YMg(100) (Pm-3m) grown on Gd3GaO6(110) (Cmc2_1) by r2SCAN+rVV10 → shortest distance across 2.03 Å, interface dipole 1.04 eV